Computed values

With r²SCAN, we obtain for a (11-20)-oriented surface of Zr₂CS MAX phase (6.8 Å thin film) (remark: doubtful: it includes the strain energy of another functional's geometry) a surface energy of 2.4 J/m².

Calculations on a (11-20)-oriented surface of wurtzite HgSe (10.9 Å thin film) with r²SCAN (remark: doubtful: it includes the strain energy of another functional's geometry) yield a surface energy of 0.2 J/m².

With SCAN, we obtain for the (11-20) surface of BiAs [R3m] (16.7 Å film) (remark: doubtful: it includes the strain energy of another functional's geometry) a surface energy of 0.5 J/m².

Calculations on a (11-20)-oriented surface of InYTeSe [R3m, No. 160] (6.3 Å thin film) with GGA-PBEsol yield a surface energy of 0.6 J/m².

Calculations on the (001) surface of Au4Cu [C2/m] (11.7 Å film) with PET-OMAD-S (machine-learned potential) yield a surface energy of 1.0 J/m². Experiment gives Cu0.2Au0.8 (alloy) a mean surface energy of 1.14 J/m² (1123 K).

With GGA-PBE, we obtain for a (010)-oriented surface of CoFeB₂ [Amm2, No. 38] (7.2 Å thin film) a surface energy of 3.2 J/m².

Calculations on a (100)-oriented surface of TiZrGe₂Si₂ [C2, No. 5] (10.9 Å thin film) with optB86b-vdW (remark: doubtful: it includes the strain energy of another functional's geometry) yield a surface energy of 1.7 J/m².

Calculations on a (100)-oriented surface of Zn₃MgS₄ [Pmn2₁, No. 31] (3.8 Å thin film) with PBE+D3(BJ) (remark: doubtful: it includes the strain energy of another functional's geometry) yield a surface energy of 0.7 J/m².

With DFT-LDA, we obtain for a (110)-oriented surface of Al₂CuNi [P4/mmm, No. 123] (8.2 Å thin film) a surface energy of 1.6 J/m².

Calculations on a (001)-oriented surface of RuWO₄ [P-42₁m, No. 113] (5.7 Å thin film) with GGA-PBEsol yield a surface energy of 1.7 J/m².

Calculations on a (100)-oriented surface of Ni₂Pt [Immm, No. 71] (5.3 Å thin film) with GGA-PBE yield a surface energy of 2.1 J/m².

With PET-OMAD-S (machine-learned potential), we obtain for a (111)-oriented surface of L12 Au₃Ni (6.8 Å thin film) a surface energy of 1.2 J/m².